First-principles data

LDA+U gives Cr2S3Se (P3m1, No. 156) (under an applied pressure of 6 GPa) a frequency of the lowest Γ-point optical mode (negative values denote imaginary frequencies) of 54.92 cm-1.
PBEsol+DMFT predicts that the vanadium telluride VTe2 (P-3m1, No. 164) has a maximum long-time d-shell magnetic moment in the paramagnetic phase of 1.239 Bohr magnetons, a largest instantaneous d-shell moment m_inst of 2.210 Bohr magnetons and a QP mass enhancement of 2.251.
SG4 gives SrAl intermetallic (Cmcm, No. 63) a V/N of 33 A^3/atom.
PBEsol predicts that Si2SSe3 (C2, No. 5) has a direction-averaged hole mass mh (harmonic mean) of 0.891 m₀, an arithmetic mean of the Voigt and Reuss shear moduli of 16.18 GPa, a Hill-averaged Young's modulus of 39.49 GPa, a ν (Hill average) of 0.220 and a longitudinal wave velocity of the polycrystalline aggregate of 3.507 km/s.